crystal & symmetry & method & remark & result \\
\hline
Ir$_3$Rh$_5$ & Pmm2 & DFT-r2SCAN & - & average DOS within approximately ±0.4 eV of the Fermi level 1.131 states/eV per atom \\
Ni$_4$InSn$_6$ & I-42m & DFT-HSE06 & doubtful: it includes the strain energy of another functional's geometry & enthalpy of formation -0.12 eV/atom \\